## SrCl2 (#58), in the unit cell of CaCl2
LDA results
calculated direct band gap: 5.185 eV
experiment: unstrained SrCl2 (Fm-3m): band gap 7.5 eV